Computed values

α-Al2O3 in R-3c, C on Al's site, charge +1, C relaxed off the site, no free-carrier scattering, 1e20 defects/cm³, averaged over directions by r2SCAN + T-matrix and Boltzmann transport (remark: this method missed its lab check on dopants that give free carriers; the defect's scattering is probably a little low) => reduction of the lattice thermal conductivity at 300 K 23 %, added thermal resistivity at 300 K 7.7 m K/kW
Ru (ruthenium) in #194, fully relaxed (10-10)[-12-10] shear deformation by DFT-r2SCAN (remark: past the first instability in r2SCAN) => volume change (at 14% shear strain) 1.2 %, volume change (at 17.5% shear strain) 1.8 %, volume change (at 19.2% shear strain) 2.1 %, volume change (at 21% shear strain) 2.4 %
gas-phase reaction ZnCl2 + H2O → ZnCl(OH) + HCl by ωB97M-V//PBE0-D3(BJ) (remark: not checked against measurements) => reaction enthalpy at 298 K 86.6 kJ/mol, Gibbs energy of reaction at 298 K and 1 bar 83 kJ/mol, Gibbs energy of reaction at 500 K and 1 bar 80 kJ/mol, Gibbs energy of reaction at 700 K and 1 bar 77 kJ/mol
ZnTe (zinc telluride) in #216, intrinsic stacking fault on (111), ε_∥ = −2% (biaxial, in-plane, tension positive) by LDA on r2SCAN geometries (remark: not checked against measurements) => fault energy 15.2 mJ/m²
N vacancy close to the Si3N4/GaN interface for the two polar orientations of GaN, 4.0 Å into amorphous Si3N4 from interface 2 (N face, (000-1), of GaN), site bonded to 3 Si by DFT-HSE06 (remark: one site in one model; a metastable level; the defect moves or rebonds away from this site; this method missed its lab check) => transition level above valence band of GaN (0/-1) 2.60 eV, transition level below conduction band of GaN (0/-1) 0.61 eV, transition level above valence band of amorphous Si3N4 (0/-1) 2.20 eV, transition level below conduction band of amorphous Si3N4 (0/-1) 2.24 eV
gas-phase reaction BBr3(thf) → BBr3 + THF, thf: tetrahydrofuran by a collision-limit estimate on PBE0-D3(BJ) (remark: not checked against measurements) => log10 of an upper bound on the high-pressure rate constant in s⁻¹ (200 °C) 10.5, log10 of an upper bound on the high-pressure rate constant in s⁻¹ (300 °C) 12.0, log10 of an upper bound on the high-pressure rate constant in s⁻¹ (400 °C) 12.9
gas-phase dissociative electron attachment e⁻ + MoO2Cl(NMe2) → MoOCl(NMe2)⁻ + O by ωB97M-V//ωB97X-D3(BJ) (remark: not checked against measurements) => thermochemical threshold energy at 0 K 4.83 eV
alpha-quartz silica, H_{i}, in the lowest-energy configuration along its migration path by DFT-PBEsol (remark: not checked against measurements) => lowest principal value of the elastic dipole (positive if it expands the crystal) (charge +1, Fermi level at the valence band top) -2.1 eV, middle principal value of the elastic dipole (positive if it expands the crystal) (charge +1, Fermi level at the valence band top) 0.1 eV, highest principal value of the elastic dipole (positive if it expands the crystal) (charge +1, Fermi level at the valence band top) 0.6 eV
TaN(10-11) surface reaction N2H4* → NH2NH* + H* (ε phase, N-terminated slab) by harmonic transition-state theory on optB88-vdW//rev-vdW-DF2 (remark: the same calculation in rev-vdW-DF2 missed its lab check on barriers) => log10 of the forward rate constant in s⁻¹ (200 °C) 9.2, log10 of the forward rate constant in s⁻¹ (300 °C) 9.9, log10 of the forward rate constant in s⁻¹ (400 °C) 10.4, log10 of the backward rate constant in s⁻¹ (300 °C, per site at unit coverages) -3.9, log10 of the reaction probability per collision from the gas (300 °C) 0.0
Ru atom dissolved interstitially in amorphous HfAl2O5, charge state q = +4, electron chemical potential at midgap, average over the cells' most stable sites by HSE06 on r2SCAN geometries (remark: not checked against measurements; a learned potential made the glass; the glass settled further in some cells) => solution energy (against a free Ru atom) -1.08 eV
amorphous In-Zn oxide (In:Zn = 1:2), Zn atom (neighbours O at 1.95, 1.99 and 2.00 Å; H at 1.64 and 1.85 Å; nearest metal Zn at 2.80 Å; 1.64 Å from the defect) at an O vacancy holding two H (charge +1; as two H on metals; the missing O was bonded to 1 In and 3 Zn; nearest metals Zn at 1.7 Å, In at 1.9 Å, Zn at 2.2 Å, Zn at 2.7 Å and In at 3.2 Å) by LAK on r2SCAN geometries (remark: a learned potential made the glass; the isotropic part lacks core polarization; this form is never the stable one in HSE06) => isotropic ⁶⁷Zn hyperfine coupling -51.2 MHz, principal ⁶⁷Zn hyperfine value (smallest in size) -33.0 MHz, principal ⁶⁷Zn hyperfine value (middle in size) -49.4 MHz, principal ⁶⁷Zn hyperfine value (largest in size) -71.2 MHz
unsupported 5-cation-layer (111) slab cleaved from ferroelectric o-ZrO2 (Pca21), polar along c, each face carrying 5 H2O per 46 Å² surface cell by r2SCAN+rVV10 (remark: not checked against measurements) => energy of the crystal that it was cut from relative to the bulk monoclinic (P21/c) phase 34.8 meV per cation
heavily tellurium-doped Si3Ge (P-4m2) with 12.5% germanium-site substitution (1.5×10²¹ cm⁻³), ordered alloy, neutral dopants in a periodic supercell, undoped r2SCAN lattice parameters, without SOC by HSE06 on r2SCAN geometries (remark: not checked against measurements) => shift of the valence band edge on doping (aligned at the host's cores) -0.167 eV, spectral weight kept by the valence band edge 96 %, share of the valence band edge on Te 5.2 %, shift of the conduction band edge on doping (aligned at the host's cores) -0.666 eV, spectral weight kept by the conduction band edge 78 %, share of the conduction band edge on Te 12 %
unsupported 8-cation-layer (101) slab cleaved from ferroelectric o-HfO2 (Pca21), polar c direction, ε_∥ = +1.5% (biaxial), each 37 Å² cell carrying 1 extra OH⁻ on its positive surface and 1 extra H⁺ on its negative surface by r2SCAN+rVV10 (remark: not checked against measurements) => surface energy (mean of both faces, relative to the equally strained crystal and free H2O at 0 K) 1.6 J/m2, energy relative to the bulk monoclinic (P21/c) phase without strain and free H2O at 0 K 526.2 meV per cation, energy of the equally strained crystal that it was cut from relative to the bulk monoclinic (P21/c) phase without strain 63.3 meV per cation, energy change from the bare film (per pair of charges put on the faces, taking up H2O, negative if favorable) -3.227 eV
breakup of the free Ta(OH)2⁻ ion into separated Ta(OH) and OH⁻ fragments by ωB97M-V//ωB97X-D3(BJ) (remark: not checked against measurements) => dissociation energy at 0 K 4.53 eV
cleavage of the ReO2–Br bond in gas-phase ReO2Br by ωB97M-V//ωB97X-D3(BJ) (remark: not checked against measurements) => bond dissociation energy at 0 K 4.07 eV
freestanding monolayer 2H-WS2 with NH2 at the S site by r2SCAN+rVV10 + SOC (remark: such values missed their lab check) => transition level above valence band (+1/0) 0.77 eV, transition level below conduction band (+1/0) 0.95 eV, transition level relative to the vacuum level (+1/0) -4.96 eV, transition level above valence band (0/-1) 1.74 eV, transition level below conduction band (0/-1) -0.03 eV, transition level relative to the vacuum level (0/-1) -3.98 eV
rocksalt magnesium oxide, Mn_{Mg}, ground-state structure at each charge state q by DFT-HSE06 (remark: the supercell may bias an open shell's anisotropy; not checked against measurements) => change in formation energy at a hydrostatic volume change of -1.5% (charge +1, Fermi level at the valence band top) 10 meV, change in formation energy at a hydrostatic volume change of +1.5% (charge +1, Fermi level at the valence band top) -10 meV, change in formation energy at -2% biaxial strain in the (001) plane in the most favourable orientation (charge +1, Fermi level at the valence band top) -55 meV, change in formation energy at +2% biaxial strain in the (001) plane in the most favourable orientation (charge +1, Fermi level at the valence band top) -55 meV, change in formation energy at -1% strain under uniaxial stress along [110] in the most favourable orientation (charge +1, Fermi level at the valence band top) 8 meV, change in formation energy at +1% strain under uniaxial stress along [110] in the most favourable orientation (charge +1, Fermi level at the valence band top) 26 meV
trigonal yttrium oxyfluoride, Cu_{i} by DD-RSH-CAM (remark: a lower state may be missing; less sure for a partly filled d or f shell; the host's gap may be too wide; this method missed its lab check) => transition level above valence band (+2/+1) 3.86 eV, transition level below conduction band (+2/+1) 4.67 eV, transition level above valence band (+1/-1) 6.99 eV, transition level below conduction band (+1/-1) 1.54 eV
substitutional defect Al_Se in an unsupported 2H-MoSe2 sheet one monolayer thick by rev-vdW-DF2 (remark: such values missed their lab check) => transition level above valence band (+1/0) 0.01 eV, transition level below conduction band (+1/0) 1.48 eV, transition level relative to the vacuum level (+1/0) -5.52 eV, transition level above valence band (0/-1) 0.67 eV, transition level below conduction band (0/-1) 0.82 eV, transition level relative to the vacuum level (0/-1) -4.86 eV
Mo3Si (trimolybdenum silicide) in #223, free-standing 0.67 nm thick (100) film, 5 atomic planes, Mo/Si termination top and bottom, 300 K, I ∥ less conductive in-plane <100> axis by DFT-r2SCAN (remark: not checked against measurements) => ballistic conductance per width 6.45 G₀/nm, ballistic conductance per cross-sectional area 0.744 ×10¹⁵ S/m², ratio to the bulk's ballistic conductance per area 0.901, ratio to the bulk's conductivity (at the same constant relaxation time) 0.725
gaseous Hf(NMe2)⁺, cation of: (dimethylamido)hafnium by ωB97M-V//ωB97X-D3(BJ) => ground-state spin multiplicity 1
formation of CH3C(CH)(CH2)NH2* and H* from CH3C(CH2)2NH2* on the Mo/N-terminated β-Mo2N(001) slab by RPBE//rev-vdW-DF2 => activation barrier from the adsorbed reactant 0.69 eV
4H-SiC in P63mc, Al on Si's site, 4H polytype, charge -1, on the Si site with 4 C at 1.89 to 1.90 Å by DFT-r2SCAN (remark: such values missed their lab check) => initial-state C 1s binding-energy shift from the perfect crystal (mean over 4 atoms 2.0 Å from the defect's centre) -1.08 eV
AlCl2F on Al-terminated Al3Ti(110) by detailed balance with unit sticking on RPBE//rev-vdW-DF2 (remark: the same calculation in rev-vdW-DF2 missed its lab check on binding energies) => log10 of the desorption rate constant in s⁻¹ (200 °C) 3.2, log10 of the desorption rate constant in s⁻¹ (300 °C) 5.5, log10 of the desorption rate constant in s⁻¹ (400 °C) 7.2
ZB gallium arsenide, W_{Ga}, defect charge +1, spin magnetic moment 2 μ_B by DFT-HSE06 => on-site force constant of W (in any direction) 17.1 eV/Å²
gas-phase dissociative electron attachment e⁻ + PCl2(NHtBu) → PCl2⁻ + NHtBu by r2SCAN-D4//ωB97X-D3(BJ) (remark: not checked against measurements) => thermochemical threshold energy at 0 K 1.61 eV
bare (110) face of InP, reaction AsH2C(CH3)3(g) → AsHC(CH3)3* + H* (dissociative adsorption; AsHC(CH3)3 goes to the In atom and H to the P atom) at two top atoms that surface each other across a trough (bare In and bare P), slab area 1.47 nm² per cell by HSE06-D3(BJ)//r2SCAN+rVV10 (remark: r2SCAN+rVV10 missed its lab check on barriers) => activation barrier (from the adsorbed state) 0.45 eV, transition-state energy (relative to the separated reactants) -0.77 eV, reverse barrier 0.25 eV
Ne + Mg system (two neutral atoms in free space), most stable electronic state found, E = 0 for the dissociated atoms by scalar-relativistic PBE0 (remark: not checked against measurements) => interaction energy (0.35 Å apart) 840.3 eV, interaction energy (0.4 Å apart) 593.6 eV, interaction energy (0.45 Å apart) 432.0 eV, interaction energy (0.5 Å apart) 324.0 eV, interaction energy (0.6 Å apart) 199.7 eV, interaction energy (0.7 Å apart) 138.0 eV
interstitial F in a non-crystalline In-Ga-Zn mixed oxide (In:Ga:Zn = 5:1:3 by moles of metal), site of a threefold-coordinated fluoride anion at charge -1, F bound to In at 2.23 and 2.23 Å and Zn at 2.38 Å, E_F at the bottom of the conduction band, ½F2 reference by DD-PBE0 (remark: a learned potential made the glass; not checked against measurements; one site in one model) => formation energy (charge -1) -3.08 eV
SiH2I2* dissociation to SiHI2* + H* over Si-precovered, Si-terminated tetragonal MoSi2(112) (16.9 adatoms/nm²), cell cross-section 1.24 nm^2 by RPBE//rev-vdW-DF2 (remark: not checked against measurements; the surface itself rearranges; the layer rearranges into a lower form than its reference; the layer has a lower arrangement that the search missed) => reaction energy (each species adsorbed separately) -1.20 eV
Nb5Ge3B in #193, r2SCAN-optimized geometry by HSE06 + Boltzmann transport with a constant mean free path (remark: not checked against measurements) => transverse orbital magnetoresistance Δρ/ρ (averaged over three axes, with field times mean free path at 100 T nm) 4.5 %, transverse orbital magnetoresistance Δρ/ρ (averaged over three axes, with field times mean free path at 1000 T nm) 89 %, longitudinal orbital magnetoresistance Δρ/ρ (averaged over three axes, with field times mean free path at 100 T nm) 2.2 %, longitudinal orbital magnetoresistance Δρ/ρ (averaged over three axes, with field times mean free path at 1000 T nm) 30 %